Relaxed structures from a DFT study of H on N's site at the threading mixed (a+c) dislocation in AlN (P63mc)

They can include metastable forms and reference structures, such as a clean host or a free molecule. Learned potentials proposed many of the starting structures, and made any amorphous part.

The defect in the dipole's cell (Al336HN335, charge +1, net moment 1 μB), relaxed in r2SCAN:
672
Lattice="18.421 -18.8895 1.8583 18.7425 18.8895 -2.6399 0 0 9.9566" pbc="T T T"
N 16.705 11.743 -1.485
N 22.894 11.655 -1.547
Al 27.51 7.257 -1.365
N 19.828 11.7 -1.434
N 15.273 14.509 -1.401
Al 25.948 9.86 -1.257
N 18.447 14.424 -1.265
N 21.544 14.377 -1.291
Al 13.504 9.931 -1.151
Al 24.455 7.207 -1.061
Al 26.091 4.573 -1.011
Al 15.121 7.198 -1
Al 22.883 9.872 -0.996
Al 24.46 12.523 -1.02
Al 15.135 12.651 -0.959
N 20.373 17.099 -0.989
N 17.289 17.16 -0.984
Al 18.271 7.213 -0.885
Al 21.382 7.201 -0.905
Al 16.66 9.918 -0.949
Al 19.792 9.896 -0.895
Al 27.917 2.006 -0.762
Al 16.847 4.513 -0.795
Al 19.974 4.518 -0.763
Al 23.058 4.518 -0.828
Al 18.296 12.602 -0.808
Al 21.403 12.57 -0.829
Al 34.455 1.009 -0.667
Al 24.853 1.845 -0.651
Al 31.319 1.334 -0.617
Al 18.691 1.82 -0.572
Al 21.778 1.819 -0.59
Al 16.939 15.339 -0.624
Al 20.055 15.284 -0.591
Al 29.571 -0.519 -0.499
Al 23.596 -0.883 -0.368
Al 26.663 -0.813 -0.372
N 31.849 4.742 -0.361
Al 18.893 18.012 -0.29
Al 25.465 -3.574 -0.093
Al 9.436 0.453 -0.074
Al 33.375 3.718 -0.109
N 30.395 -4.297 -0.015
Al 6.541 0.776 0.049
N 7.09 4.411 -0.017
Al 28.653 -3.483 0.135
Al 3.479 0.866 0.052
Al 27.194 -6.26 0.198
Al 13.183 -3.673 0.236
N 8.839 7.094 0.306
Al 5.423 3.535 0.383
N 10.375 4.265 0.481
N 28.946 4.742 0.458
N 27.452 7.277 0.516
N 10.413 9.91 0.465
Al 30.36 -6.145 0.554
N 8.715 -4.66 0.633
Al 8.617 3.429 0.599
N 25.902 9.89 0.629
Al 11.771 -6.356 0.714
Al 30.512 3.812 0.655
Al 7.196 6.202 0.701
N 11.972 7.109 0.656
N 7.177 -7.276 0.796
N 24.433 7.209 0.826
N 13.527 9.937 0.766
N 26.071 4.555 0.869
N 15.136 7.187 0.913
N 22.859 9.887 0.896
N 24.41 12.563 0.868
Al 10.265 -8.998 0.994
Al 10.269 -3.863 0.998
N 32.645 -1.608 0.952
N 13.687 4.407 0.966
Al 10.367 6.117 1.045
Al 29.032 6.47 0.988
N 18.281 7.205 1.019
N 21.381 7.199 0.992
N 16.67 9.92 0.958
N 19.786 9.904 1.005
N 15.158 12.664 0.952
Al 32.212 -3.434 1.101
N 27.958 1.969 1.121
N 16.868 4.492 1.113
N 19.991 4.504 1.138
N 23.063 4.505 1.065
Al 27.475 9.035 1.07
N 18.284 12.621 1.096
N 21.371 12.596 1.067
Al 8.744 -6.405 1.208
N 5.813 -4.576 1.163
N 34.492 1.044 1.237
N 24.885 1.822 1.245
Al 11.944 8.962 1.199
N 31.469 1.282 1.279
N 12.505 1.608 1.33
N 15.615 1.761 1.317
N 18.715 1.8 1.33
N 21.805 1.801 1.31
Al 25.998 6.351 1.34
N 20.006 15.319 1.31
N 16.9 15.361 1.282
N 29.557 -0.555 1.359
Al 13.564 6.252 1.42
Al 24.416 8.988 1.385
Al 13.525 11.77 1.356
N 7.785 -1.967 1.495
N 20.539 -0.908 1.541
N 23.621 -0.903 1.531
N 26.679 -0.844 1.519
Al 12.169 3.435 1.544
Al 27.638 3.757 1.457
Al 15.084 9.014 1.458
Al 22.909 11.654 1.541
N 4.712 -1.837 1.597
N 11.318 -1.333 1.632
N 14.359 -0.994 1.637
N 17.451 -0.917 1.574
Al 34.269 -0.785 1.607
Al 16.725 6.311 1.599
Al 19.851 6.31 1.64
Al 22.942 6.306 1.558
Al 18.229 9.009 1.58
Al 21.339 8.99 1.557
Al 16.696 11.718 1.583
Al 19.828 11.687 1.644
N 18.842 18.051 1.609
N 22.312 -14.39 1.705
N 19.189 -14.338 1.716
Al 7.375 -3.747 1.726
N 22.36 -3.62 1.744
Al 15.332 3.581 1.72
Al 24.627 3.631 1.664
Al 15.272 14.437 1.669
N 19.258 -3.611 1.761
N 25.493 -3.598 1.815
Al 31.318 -0.533 1.78
N 9.411 0.484 1.79
Al 18.464 3.613 1.781
Al 21.562 3.61 1.763
N 33.371 3.786 1.75
Al 18.434 14.392 1.809
Al 21.532 14.356 1.792
Al 18.816 -17.975 1.93
N 16.124 -14.262 1.868
N 20.93 -11.686 1.868
N 24.08 -11.74 1.931
N 22.555 -9.021 1.937
N 20.951 -6.316 1.881
N 24.076 -6.324 1.925
N 16.185 -3.629 1.868
N 6.55 0.816 1.939
Al 26.488 0.991 1.884
Al 29.604 1.4 1.913
N 17.834 -11.638 1.964
N 19.437 -8.987 1.958
N 17.855 -6.3 1.964
Al 4.382 -3.646 1.973
N 28.678 -3.49 2.031
Al 14.133 0.835 2.012
N 3.498 0.895 1.951
Al 17.207 0.899 1.996
Al 20.293 0.906 1.983
Al 23.383 0.914 1.952
Al 33.037 1.993 2.026
N 16.353 -8.965 2.13
N 25.7 -9.033 2.063
N 27.225 -6.27 2.107
N 13.158 -3.753 2.103
Al 17.277 17.12 2.094
Al 20.351 17.071 2.087
Al 20.719 -15.297 2.204
N 14.77 -11.581 2.238
N 14.788 -6.33 2.188
Al 19.029 -1.8 2.215
Al 22.113 -1.803 2.194
Al 25.203 -1.769 2.21
Al 28.291 -1.645 2.206
Al 11.172 0.523 2.176
Al 17.644 -15.253 2.282
Al 15.956 -1.819 2.286
Al 9.481 -1.483 2.333
Al 6.333 -1.019 2.274
Al 3.23 -0.926 2.324
N 5.445 3.57 2.29
Al 19.372 -12.578 2.443
Al 22.472 -12.619 2.421
Al 20.826 -4.506 2.384
Al 23.946 -4.503 2.411
Al 12.903 -1.962 2.396
Al 20.988 -9.902 2.511
N 13.276 -8.952 2.454
Al 19.414 -7.194 2.527
Al 22.514 -7.213 2.5
N 30.411 -6.144 2.477
Al 17.751 -4.498 2.458
N 8.63 3.433 2.489
N 30.428 3.656 2.48
Al 16.315 -12.521 2.631
Al 17.907 -9.87 2.616
Al 24.109 -9.935 2.558
Al 25.653 -7.205 2.609
N 11.72 -6.331 2.593
Al 27.121 -4.427 2.562
Al 8.185 1.591 2.646
Al 5.101 1.741 2.649
Al 2.016 1.801 2.648
N 7.225 6.222 2.61
N 11.725 -11.562 2.69
Al 16.355 -7.188 2.695
Al 14.726 -4.54 2.657
Al 27.25 -9.955 2.755
N 10.143 -3.655 2.77
Al 31.948 4.607 2.772
N 8.858 8.927 2.813
Al 14.85 -9.83 2.881
N 10.21 -8.977 2.874
Al 28.802 -7.133 2.868
N 28.99 6.348 2.862
Al 13.295 -12.446 3.043
Al 13.304 -7.187 3.016
N 32.165 -3.447 2.981
Al 7.096 4.371 3.045
N 10.423 6.12 2.967
N 27.437 8.978 2.954
N 8.688 -6.354 3.087
Al 11.705 -4.541 3.105
Al 30.427 -4.318 3.073
N 11.978 8.953 3.116
N 25.952 6.31 3.228
Al 11.798 -9.819 3.283
N 27.568 3.679 3.33
N 13.592 6.239 3.33
N 24.382 8.966 3.275
N 13.549 11.779 3.274
N 12.149 3.447 3.436
Al 8.81 7.08 3.366
N 15.102 9.013 3.369
N 22.893 11.657 3.431
Al 10.266 -7.228 3.46
N 34.223 -0.757 3.491
Al 29.163 4.579 3.518
N 16.723 6.298 3.505
N 19.83 6.293 3.54
N 22.907 6.281 3.454
N 18.229 9.008 3.484
N 21.321 8.983 3.454
Al 10.384 9.898 3.526
N 16.711 11.731 3.494
N 19.828 11.7 3.544
N 7.275 -3.662 3.592
N 15.311 3.561 3.627
N 24.577 3.592 3.558
Al 10.425 4.292 3.568
Al 27.507 7.235 3.614
N 15.309 14.466 3.58
N 31.315 -0.517 3.651
N 18.433 3.588 3.685
N 21.521 3.58 3.663
Al 11.954 7.117 3.716
Al 25.945 9.858 3.724
N 18.451 14.426 3.715
N 21.544 14.379 3.688
N 18.837 -17.945 3.832
Al 8.832 -4.616 3.751
N 26.423 0.939 3.786
N 29.49 1.262 3.784
Al 13.504 9.928 3.827
Al 7.219 -7.248 3.896
N 4.314 -3.6 3.865
N 14.106 0.8 3.908
N 17.172 0.866 3.895
N 20.251 0.873 3.884
N 23.334 0.876 3.853
N 33.014 2.058 3.907
Al 24.45 7.209 3.918
Al 32.642 -1.661 3.956
Al 13.664 4.449 4.027
Al 26.087 4.579 3.97
Al 15.12 7.197 3.979
Al 16.662 9.911 4.031
Al 22.881 9.874 3.983
Al 24.459 12.523 3.959
Al 15.145 12.629 4.029
N 20.367 17.101 3.99
N 17.273 17.166 3.999
N 20.737 -15.27 4.106
N 18.989 -1.833 4.114
N 22.078 -1.835 4.096
N 25.175 -1.809 4.113
N 28.26 -1.711 4.107
N 11.152 0.554 4.052
Al 18.271 7.211 4.094
Al 21.379 7.202 4.074
Al 19.791 9.896 4.083
Al 21.403 12.571 4.149
N 17.655 -15.223 4.176
N 15.914 -1.859 4.183
N 9.423 -1.38 4.235
N 6.273 -0.965 4.176
N 3.172 -0.881 4.225
Al 27.882 2 4.221
Al 16.846 4.513 4.183
Al 19.971 4.518 4.216
Al 23.051 4.52 4.151
Al 18.297 12.601 4.17
N 19.371 -12.558 4.339
N 22.485 -12.596 4.323
Al 5.825 -4.594 4.26
N 20.798 -4.528 4.285
N 23.932 -4.524 4.319
N 12.882 -2.019 4.275
Al 34.464 0.983 4.324
Al 31.343 1.309 4.263
Al 24.85 1.844 4.318
N 20.982 -9.894 4.411
N 19.389 -7.204 4.423
N 22.506 -7.22 4.404
N 17.708 -4.528 4.352
Al 29.609 -0.539 4.418
Al 12.505 1.674 4.401
Al 15.597 1.792 4.392
Al 18.69 1.819 4.406
Al 21.776 1.818 4.387
Al 16.937 15.335 4.356
Al 20.055 15.285 4.389
N 16.301 -12.504 4.514
N 17.884 -9.865 4.507
N 24.12 -9.928 4.466
N 25.664 -7.215 4.522
N 14.663 -4.578 4.541
N 27.125 -4.46 4.479
N 8.133 1.653 4.538
N 1.966 1.842 4.549
N 5.056 1.787 4.549
Al 17.359 -17.034 4.559
N 16.309 -7.205 4.584
Al 7.733 -2.04 4.595
Al 20.515 -0.89 4.618
Al 23.597 -0.883 4.609
Al 26.668 -0.813 4.597
N 31.903 4.71 4.643
Al 4.683 -1.868 4.674
Al 11.289 -1.211 4.727
Al 14.344 -0.951 4.713
Al 17.432 -0.892 4.651
Al 18.883 18.01 4.69
Al 19.24 -14.369 4.798
Al 22.339 -14.418 4.779
N 14.807 -9.848 4.765
N 28.836 -7.146 4.787
Al 19.243 -3.593 4.839
Al 22.337 -3.603 4.818
Al 33.435 3.725 4.839
N 13.254 -12.492 4.913
Al 20.949 -11.698 4.946
N 13.244 -7.224 4.9
Al 25.464 -3.575 4.883
Al 9.436 0.453 4.905
Al 16.205 -14.301 4.953
Al 24.077 -11.752 4.999
Al 17.875 -11.651 5.05
Al 19.449 -8.984 5.04
Al 22.55 -9.019 5.012
Al 17.859 -6.287 5.048
Al 20.942 -6.303 4.959
Al 24.056 -6.312 4.997
N 11.62 -4.625 4.974
N 30.408 -4.298 4.975
Al 16.182 -3.602 4.953
Al 6.541 0.776 5.027
Al 3.48 0.865 5.031
N 7.091 4.411 4.961
Al 25.679 -9.035 5.13
Al 28.647 -3.481 5.098
N 11.748 -9.87 5.163
Al 16.38 -8.965 5.219
Al 27.193 -6.261 5.175
Al 13.182 -3.676 5.216
Al 14.832 -11.616 5.332
N 10.208 -7.273 5.34
Al 14.807 -6.309 5.283
N 8.839 7.094 5.284
Al 5.425 3.535 5.362
N 29.135 4.538 5.448
N 10.412 9.908 5.442
Al 30.358 -6.159 5.531
N 10.376 4.265 5.46
N 27.489 7.217 5.493
Al 13.32 -8.969 5.551
N 8.714 -4.662 5.612
Al 8.618 3.429 5.578
N 11.972 7.109 5.634
N 25.918 9.869 5.609
Al 11.77 -6.361 5.694
Al 30.735 3.712 5.695
Al 7.197 6.202 5.679
N 13.526 9.938 5.744
Al 11.81 -11.608 5.801
N 7.174 -7.276 5.777
N 32.636 -1.663 5.847
N 24.447 7.2 5.807
N 24.415 12.555 5.846
N 13.687 4.407 5.945
N 26.106 4.542 5.853
Al 29.076 6.359 5.888
N 15.136 7.188 5.892
N 16.667 9.926 5.939
N 22.864 9.883 5.875
N 15.143 12.681 5.94
Al 10.265 -9.009 5.974
Al 10.269 -3.867 5.978
Al 32.196 -3.524 5.97
N 23.072 4.504 6.044
Al 10.367 6.117 6.023
N 18.282 7.207 5.999
N 21.384 7.198 5.971
Al 27.495 8.996 6.036
N 19.787 9.905 5.983
N 21.372 12.595 6.046
N 5.812 -4.575 6.142
N 27.934 1.901 6.11
N 31.185 1.915 6.099
N 16.868 4.493 6.091
N 19.993 4.505 6.117
N 18.281 12.624 6.073
Al 8.745 -6.408 6.187
N 34.404 1.041 6.234
N 24.879 1.817 6.219
Al 11.943 8.962 6.178
N 29.632 -0.638 6.302
N 12.505 1.608 6.309
N 15.615 1.761 6.296
N 18.715 1.801 6.308
N 21.804 1.801 6.288
Al 26.014 6.336 6.32
Al 13.516 11.771 6.338
N 20 15.32 6.29
N 16.883 15.367 6.261
Al 27.67 3.703 6.39
Al 13.565 6.252 6.398
Al 15.083 9.016 6.437
Al 24.422 8.981 6.362
N 17.304 -16.996 6.463
N 7.785 -1.967 6.474
N 20.54 -0.907 6.52
N 23.623 -0.903 6.51
N 26.686 -0.849 6.498
Al 12.169 3.435 6.522
Al 22.947 6.304 6.536
Al 21.341 8.989 6.536
Al 22.911 11.651 6.519
N 4.71 -1.836 6.575
N 11.318 -1.333 6.611
N 14.358 -0.995 6.615
N 17.451 -0.917 6.552
Al 34.221 -0.807 6.573
Al 24.638 3.627 6.634
Al 16.726 6.312 6.578
Al 19.853 6.311 6.618
Al 18.228 9.013 6.559
Al 16.689 11.729 6.564
Al 19.825 11.689 6.623
Al 15.226 14.475 6.635
N 18.843 18.055 6.587
N 22.317 -14.39 6.684
N 19.204 -14.337 6.694
Al 7.375 -3.748 6.704
N 19.258 -3.611 6.739
N 22.36 -3.62 6.723
Al 15.333 3.581 6.699
Al 21.566 3.611 6.741
N 33.375 3.822 6.733
N 16.166 -14.256 6.84
N 20.935 -11.685 6.847
N 16.184 -3.629 6.846
N 25.493 -3.6 6.792
N 9.41 0.484 6.768
Al 29.539 1.183 6.809
Al 18.465 3.613 6.759
Al 18.423 14.394 6.786
Al 21.53 14.356 6.771
Al 18.82 -17.981 6.91
N 24.081 -11.739 6.909
N 17.844 -11.634 6.941
N 19.44 -8.985 6.936
N 22.556 -9.02 6.916
N 17.855 -6.3 6.942
N 20.951 -6.315 6.859
N 24.076 -6.325 6.903
Al 31.242 -1.1 6.915
N 6.547 0.816 6.917
N 3.49 0.895 6.93
Al 23.378 0.914 6.931
Al 26.461 0.978 6.878
N 25.701 -9.034 7.041
Al 4.382 -3.645 6.952
N 28.672 -3.491 6.998
Al 14.133 0.835 6.99
Al 17.207 0.899 6.974
Al 20.292 0.907 6.961
Al 32.951 2.042 6.98
N 16.355 -8.964 7.107
N 27.224 -6.272 7.085
N 13.156 -3.755 7.082
Al 17.281 17.125 7.07
Al 20.351 17.073 7.066
Al 20.727 -15.298 7.182
N 14.787 -11.583 7.213
N 14.786 -6.332 7.167
Al 19.029 -1.799 7.193
Al 22.113 -1.802 7.172
Al 25.2 -1.775 7.187
Al 28.265 -1.666 7.195
Al 11.171 0.523 7.155
Al 17.666 -15.256 7.254
Al 15.956 -1.819 7.265
Al 9.48 -1.483 7.31
Al 6.332 -1.019 7.252
Al 3.227 -0.926 7.303
N 5.444 3.57 7.269
Al 19.379 -12.577 7.42
Al 22.475 -12.619 7.399
N 13.275 -8.96 7.433
Al 17.751 -4.498 7.436
Al 20.826 -4.505 7.362
Al 23.945 -4.504 7.39
Al 12.902 -1.964 7.374
H 30.609 4.076 7.42
Al 20.99 -9.901 7.489
Al 24.109 -9.935 7.537
Al 19.415 -7.193 7.505
Al 22.514 -7.213 7.478
N 30.402 -6.151 7.45
Al 27.116 -4.433 7.542
N 8.629 3.433 7.467
Al 16.332 -12.52 7.604
Al 17.911 -9.868 7.593
Al 25.651 -7.206 7.588
N 11.719 -6.336 7.572
Al 14.725 -4.541 7.635
Al 8.184 1.591 7.625
Al 5.097 1.741 7.627
Al 2.006 1.8 7.626
N 7.225 6.222 7.589
N 11.747 -11.587 7.671
Al 27.25 -9.956 7.734
Al 16.356 -7.187 7.672
N 10.142 -3.659 7.749
Al 28.798 -7.138 7.849
Al 32.104 4.763 7.778
N 29.012 6.353 7.777
N 8.858 8.928 7.792
Al 14.855 -9.83 7.853
N 10.217 -8.993 7.852
N 32.091 -3.402 7.87
N 10.423 6.12 7.946
N 27.445 8.981 7.921
Al 13.324 -12.461 7.988
Al 13.304 -7.193 7.993
Al 30.404 -4.325 8.044
Al 7.096 4.371 8.024
N 8.691 -6.362 8.065
Al 11.704 -4.545 8.084
N 11.978 8.954 8.094
N 25.972 6.305 8.21
Al 11.802 -9.84 8.259
N 27.603 3.666 8.26
N 13.593 6.239 8.309
Al 8.81 7.08 8.345
N 15.101 9.015 8.347
N 24.387 8.963 8.252
N 13.544 11.782 8.254
Al 10.267 -7.24 8.437
N 12.149 3.448 8.414
N 22.914 6.279 8.431
N 21.323 8.982 8.432
N 34.223 -0.748 8.47
N 24.589 3.588 8.528
Al 10.426 4.293 8.546
N 16.723 6.299 8.483
N 19.832 6.294 8.518
N 18.227 9.011 8.462
Al 10.385 9.9 8.505
N 7.276 -3.666 8.57
N 31.311 -0.535 8.637
N 15.312 3.562 8.605
N 21.526 3.58 8.64
Al 29.001 4.738 8.62
Al 8.832 -4.621 8.729
N 29.494 1.235 8.68
N 18.435 3.589 8.663
Al 11.954 7.117 8.695
N 18.813 -17.945 8.813
N 4.314 -3.603 8.844
N 23.338 0.878 8.832
N 26.434 0.949 8.778
Al 7.225 -7.261 8.871
N 14.107 0.802 8.886
N 17.173 0.867 8.873
N 20.253 0.874 8.863
N 32.966 2.069 8.859
N 11.152 0.555 9.03
Al 13.665 4.449 9.005
N 20.735 -15.272 9.085
N 18.99 -1.832 9.092
N 22.078 -1.834 9.074
N 25.174 -1.808 9.088
N 28.257 -1.712 9.082
Al 32.688 -1.594 9.059
N 17.65 -15.226 9.151
Al 5.827 -4.599 9.238
N 15.915 -1.857 9.161
N 9.424 -1.381 9.213
N 6.274 -0.966 9.155
N 3.173 -0.881 9.203
N 19.372 -12.56 9.318
N 22.485 -12.597 9.302
N 17.71 -4.525 9.329
N 20.798 -4.527 9.263
N 23.933 -4.523 9.297
N 12.884 -2.016 9.253
N 20.983 -9.894 9.389
N 24.12 -9.928 9.444
N 19.39 -7.202 9.401
N 22.507 -7.219 9.382
Al 12.505 1.674 9.379
Al 15.598 1.793 9.37
Al 17.328 -17.036 9.535
N 16.307 -12.496 9.494
N 17.887 -9.861 9.486
N 25.664 -7.214 9.5
N 14.665 -4.575 9.519
N 27.125 -4.458 9.458
N 8.132 1.653 9.516
N 1.963 1.843 9.525
N 5.055 1.787 9.527
N 16.313 -7.197 9.561
Al 7.734 -2.042 9.572
Al 17.433 -0.891 9.629
Al 20.516 -0.889 9.597
N 14.816 -9.823 9.739
Al 4.684 -1.869 9.652
Al 11.29 -1.21 9.705
Al 14.345 -0.949 9.691
Al 19.239 -14.371 9.777
Al 22.338 -14.419 9.758
N 28.837 -7.146 9.768
Al 19.244 -3.592 9.818
Al 22.337 -3.602 9.797
Al 16.227 -14.29 9.941
N 13.272 -12.419 9.867
Al 20.95 -11.698 9.925
N 13.246 -7.215 9.877
Al 20.943 -6.302 9.937
Al 16.183 -3.599 9.931
Al 24.077 -11.752 9.978
Al 17.882 -11.646 10.03
Al 19.452 -8.982 10.018
Al 22.551 -9.019 9.99
Al 17.862 -6.283 10.026
Al 24.056 -6.311 9.976
N 11.621 -4.621 9.953
N 11.751 -9.851 10.14
Al 25.68 -9.035 10.108
Al 16.388 -8.952 10.198
Al 14.856 -11.574 10.311
N 10.209 -7.266 10.316
Al 14.81 -6.304 10.261
Al 13.324 -8.955 10.528
Al 11.812 -11.578 10.772
N 17.297 -16.988 11.429
